r2SCAN meta-GGA predicts that Zr incorporated on the Hf sublattice (next to 6 N) in Hf2Nb2CN3 (P4/mmm, tetragonal) (sublattice concentration 1/8) has an electronic density of states near the Fermi level (within about 0.4 eV) of 0.403 states/eV per atom.

SCAN+rVV10 predicts that the neutral Ni vacancy (6-fold site) in AgNi5Te8 (I-4m2, tetragonal) (periodic cell with 28 atoms) has an electronic density of states near the Fermi level (within about 0.4 eV) of 0.621 states/eV per atom.

r2SCAN meta-GGA gives Ta incorporated on the Zr sublattice (site 3 of 3) in HfZr5In6 (Immm, orthorhombic) (sublattice concentration 1/15) an electronic density of states near the Fermi level (within about 0.4 eV) of 0.578 states/eV per atom.

DFT-LDA predicts that F incorporated on the O sublattice in Fe2O3 (R-3c, rhombohedral) (with 4.17% fluorine) has an electronic density of states near the Fermi level (within about 0.4 eV) of 1.224 states/eV per atom, a degree of spin polarisation around EF of -26.97 % and a maximum local spin moment of 3.404 Bohr magnetons.

optB88-vdW gives PdCo3SiGe3 (Cm, monoclinic) an electronic density of states near the Fermi level (within about 0.4 eV) of 0.590 states/eV per atom.

r2SCAN meta-GGA predicts that MnFe3CoPd2Ni (C2/m, monoclinic) has an electronic density of states near the Fermi level (within about 0.4 eV) of 0.725 states/eV per atom, a degree of spin polarisation around EF of -63.23 % and a maximum local spin moment of 3.682 Bohr magnetons.

DFT-LDA predicts that ZrTa4Nb3N8 (P3m1, trigonal) (remark: doubtful) has an electronic density of states near the Fermi level (within about 0.4 eV) of 0.257 states/eV per atom.

HSE06 hybrid DFT predicts that the neutral Zr vacancy (site 2 of 2) in Zr4NbN5 (R-3m, rhombohedral) (periodic cell with 30 atoms) has an electronic density of states near the Fermi level (within about 0.4 eV) of 0.267 states/eV per atom.

v2-sregTM gives neutral Ga on the Pd site in CaPtPdGa2 (P4/nmm, tetragonal) (periodic cell with 30 atoms) an electronic density of states near the Fermi level (within about 0.4 eV) of 0.480 states/eV per atom.

r2SCAN+SOC gives In substituting for Ga (site 2 of 5) in Ba2CuGa7 (Cmm2) (1 in 21) (remark: doubtful) an electronic density of states near the Fermi level (within about 0.4 eV) of 0.331 states/eV per atom.

DFT-LDA predicts that Se incorporated on the Te sublattice (site 1 of 6) in TiMo3S2Te6 (P3m1, trigonal) (sublattice concentration 1/24) has an electronic density of states near the Fermi level (within about 0.4 eV) of 0.299 states/eV per atom.

HSE06 hybrid DFT gives the neutral Au vacancy in Co2AuS4 (I41/amd, tetragonal) (periodic cell with 28 atoms) an electronic density of states near the Fermi level (within about 0.4 eV) of 0.351 states/eV per atom.

DFT-LDA predicts that NbMoSe4 (Pmma, orthorhombic) has an electronic density of states near the Fermi level (within about 0.4 eV) of 0.576 states/eV per atom.

vdW-DF predicts that Ga incorporated on the Zn sublattice (next to 6 Ag and 4 Zn) in SrAg7Zn5 (C2, monoclinic) (sublattice concentration 1/10) has an electronic density of states near the Fermi level (within about 0.4 eV) of 0.330 states/eV per atom.

r2SCAN meta-GGA gives neutral Sn on the In site (site 3 of 3) in Au4In3Sn3Sb2 (Cm, monoclinic) (periodic cell with 36 atoms) an electronic density of states near the Fermi level (within about 0.4 eV) of 0.380 states/eV per atom.

DFT-LDA predicts that Y3SnTe2 (C2/c, monoclinic) has an electronic density of states near the Fermi level (within about 0.4 eV) of 0.347 states/eV per atom.

PBEsol+D3(BJ) gives Cu2SnGeO6 (Pmm2) an electronic density of states near the Fermi level (within about 0.4 eV) of 0.394 states/eV per atom.

r2SCAN meta-GGA predicts that the neutral N vacancy (site 3 of 4) in V2W3CN4 (P3m1, trigonal) (periodic cell with 40 atoms) has an electronic density of states near the Fermi level (within about 0.4 eV) of 0.249 states/eV per atom.

r2SCAN+SOC predicts that Br incorporated on the Cl sublattice (3-fold site) in K4W2OCl10 (Fmmm, orthorhombic) (sublattice concentration 1/20) has an electronic density of states near the Fermi level (within about 0.4 eV) of 0.519 states/eV per atom.

HSE06 hybrid DFT predicts that Zr5NbBC4 (C2/m, monoclinic) has an electronic density of states near the Fermi level (within about 0.4 eV) of 0.251 states/eV per atom and a mixing enthalpy with respect to C2/m Zr5NbC5 and C2/m Zr5NbB5 of -27.46 meV/atom.

vdW-DF-cx predicts that zeta′-Au5Sn has an electronic density of states near the Fermi level (within about 0.4 eV) of 0.278 states/eV per atom.

HSE06 hybrid DFT gives As incorporated on the P sublattice (next to 3 Pd) in La2PtPdP2 (P-6m2, hexagonal) (sublattice concentration 1/8) an electronic density of states near the Fermi level (within about 0.4 eV) of 0.245 states/eV per atom.

HSE06 hybrid DFT predicts that the neutral C interstitial in Y2ScZn (P4mm, tetragonal) (periodic cell with 32 atoms) has an electronic density of states near the Fermi level (within about 0.4 eV) of 0.844 states/eV per atom.

DFT-LDA predicts that Mn3Ge2 (R-3m) has an electronic density of states near the Fermi level (within about 0.4 eV) of 1.301 states/eV per atom, a degree of spin polarisation around EF of 21.12 % and a maximum local spin moment of 1.690 Bohr magnetons.